DFT results

formula & space group & system & method & remark & result \\
\hline
monoclinic Pb$_{2}$Au$_{4}$P$_{3}$Sb & Cm & - & RPBE & - & calculated band gap 0.00 eV \\
monoclinic VTi$_{2}$HfO$_{8}$ & Pm & tungsten replacing titanium (site 2 of 2), 1 of 4 replaced & DFT-PBEsol & - & lattice constant a 6.174 Å; lattice constant b 3.878 Å; lattice constant c 8.821 Å; mean distance from the doped site to its 5 nearest neighbours 1.905 Å; change in volume per atom 2.810 % \\
orthorhombic chromium trioxide & Ama2 & tantalum replacing chromium, x_Ta = 12.5% & DFT-PBEsol & - & net spin moment of the cell 1 μB; largest spin moment on one atom 0.684 μB \\
cubic Pd$_{3}$NaO$_{4}$ & Pm-3n & lead replacing sodium, 1 of 4 replaced & WC & - & density of states within about 0.4 eV of the Fermi level 0.373 states/eV per atom \\
rutile SnO2 & P42/mnm & neutral Sn vacancy, 24-atom cell & DFT-PBE & - & mean outward shift of the defect site's first shell of neighbours 0.099 Å; largest shift of a host atom 0.114 Å \\
monoclinic Te$_{2}$S & C2 & - & PBE+D3(BJ) & doubtful & mean electron effective mass 0.20 electron masses \\
TaNbSe2Te2 & P-6m2 & - & r2SCAN+rVV10 & doubtful & density of states within about 0.4 eV of the Fermi level 0.760 states/eV per atom \\
tantalum carbide & - & (110)-cut slab, roughly 9 Å in thickness, outermost Ta sites occupied by V & DFT-r2SCAN & - & density of states within about 0.2 eV of the Fermi level 0.397 states/eV per atom \\